Computed values

1. amorphous 1:2:1 indium-gallium-zinc oxide, Zn atom (neighbours O at 1.90, 1.96, 2.07 and 2.34 Å; nearest metal Ga at 3.04 Å; 2.32 Å from the defect) at an O vacancy (charge +1; the missing O was bonded to 1 In, 2 Ga and 1 Zn; nearest metals Ga at 1.8 Å, Zn at 2.3 Å, Ga at 2.4 Å, In at 2.5 Å and Ga at 3.6 Å): r²SCAN (remark: a learned potential made the glass; this form is never the stable one in HSE06) local s spin magnetization inside the PAW sphere 0.005 electrons, p-orbital spin population in the atom's PAW sphere 0.008 electrons, l = 2 spin population in the atom's PAW augmentation sphere 0.006 electrons
2. amorphous 1:3:6 indium-gallium-zinc oxide, O atom (neighbours Zn at 1.86 Å (which has 4 O), Zn at 1.89 Å (3 O), Zn at 1.90 Å (4 O); 2.72 Å from the defect) at an O vacancy holding one H (charge 0; as H on metal; the missing O was bonded to 4 Zn; nearest metals Zn at 2.0 Å, Zn at 2.0 Å, Zn at 2.0 Å, Zn at 2.2 Å and Zn at 3.2 Å): HSE06 on r²SCAN geometries (remark: a learned potential made the glass; it may ionize in a larger cell; this form is never the stable one in HSE06) local s spin magnetization inside the PAW sphere 0.004 electrons, p-orbital spin population in the atom's PAW sphere 0.044 electrons
3. Ga-Zn-O in the amorphous phase (Ga:Zn at. ratio 5:1), O atom (neighbours Ga at 1.81 Å (which has 3 O), Ga at 1.88 Å (4 O), Ga at 1.97 Å (5 O); 1.96 Å from the defect) at an O vacancy holding one H (charge 0; as H on metal; the missing O was bonded to 3 Ga; nearest metals Ga at 1.6 Å, Ga at 1.7 Å, Ga at 1.9 Å, Zn at 3.2 Å and Ga at 3.3 Å): HSE06 on r²SCAN geometries (remark: a learned potential made the glass; this form is never the stable one in HSE06) local s spin magnetization inside the PAW sphere 0.005 electrons, p-orbital spin population in the atom's PAW sphere 0.078 electrons
4. amorphous 2:1:1 indium-gallium-zinc oxide, In atom (neighbours O at 2.11, 2.15, 2.16, 2.18, 2.23 and 2.33 Å; nearest metal In at 3.07 Å; 3.88 Å from the defect) at an O vacancy (charge +1; the missing O was bonded to 2 In and 2 Zn; nearest metals In at 2.1 Å, Zn at 2.2 Å, In at 2.3 Å, Zn at 2.5 Å and Zn at 3.5 Å): HSE06 on r²SCAN geometries (remark: a learned potential made the glass; it may ionize in a larger cell; this form is never the stable one in HSE06) local s spin magnetization inside the PAW sphere 0.003 electrons, p-orbital spin population in the atom's PAW sphere -0.001 electrons, l = 2 spin population in the atom's PAW augmentation sphere 0.000 electrons
5. amorphous 1:1:2 indium-gallium-zinc oxide, Ga atom (neighbours O at 1.83, 1.85, 1.86 and 1.94 Å; nearest metal Zn at 2.87 Å; 4.58 Å from the defect) at an O vacancy (charge +1; the missing O was bonded to 1 In, 1 Ga and 2 Zn; nearest metals Zn at 1.8 Å, Ga at 1.9 Å, In at 2.2 Å, Zn at 2.4 Å and In at 3.4 Å): LAK on r²SCAN geometries (remark: a learned potential made the glass; it may ionize in a larger cell; this form is never the stable one in HSE06) local s spin magnetization inside the PAW sphere 0.006 electrons, p-orbital spin population in the atom's PAW sphere 0.004 electrons, l = 2 spin population in the atom's PAW augmentation sphere 0.000 electrons
6. amorphous 1:3:2 indium-gallium-zinc oxide, Ga atom (neighbours O at 1.83, 1.83, 1.87 and 1.88 Å; nearest metal Zn at 3.00 Å; 3.16 Å from the defect) at an O vacancy holding two H (charge +1; as two H on metals; the missing O was bonded to 1 In, 1 Ga and 2 Zn; nearest metals Ga at 1.7 Å, Zn at 1.9 Å, Zn at 2.3 Å, In at 2.8 Å and Zn at 3.5 Å): HSE06 on r²SCAN geometries (remark: a learned potential made the glass; this form is never the stable one in HSE06) local s spin magnetization inside the PAW sphere -0.001 electrons, p-orbital spin population in the atom's PAW sphere -0.001 electrons, l = 2 spin population in the atom's PAW augmentation sphere 0.001 electrons
7. a-InGaZnO$_{4}$, Ga atom (neighbours O at 1.81, 1.84, 1.84 and 1.91 Å; nearest metal In at 2.93 Å; 2.99 Å from the defect) at interstitial H (charge 0; as H on metal; nearest metals Zn at 1.8 Å, Zn at 2.7 Å, Ga at 3.0 Å, Ga at 3.3 Å and Ga at 3.3 Å): LAK on r²SCAN geometries (remark: a learned potential made the glass; this form is never the stable one in HSE06) local s spin magnetization inside the PAW sphere -0.001 electrons, p-orbital spin population in the atom's PAW sphere -0.002 electrons, l = 2 spin population in the atom's PAW augmentation sphere 0.000 electrons
8. In-Ga-O in the amorphous phase (In:Ga at. ratio 1:5), O atom (neighbours Ga at 1.91 Å (which has 4 O), Ga at 1.92 Å (4 O), In at 2.12 Å (5 O); 1.93 Å from the defect) at an O vacancy (charge +1; the missing O was bonded to 1 In and 2 Ga; nearest metals Ga at 1.6 Å, Ga at 1.7 Å, In at 2.6 Å, Ga at 3.3 Å and In at 3.7 Å): LAK on r²SCAN geometries (remark: a learned potential made the glass; this form is never the stable one in HSE06) local s spin magnetization inside the PAW sphere 0.009 electrons, p-orbital spin population in the atom's PAW sphere 0.049 electrons